Calculated properties

With r²SCAN, we obtain for TiAl3/ZnO(10-10) an interface energy of -1.22 J/m².
Calculations on HfNi2Ga on c-BN(110) with r²SCAN yield an interface energy of 3.26 J/m².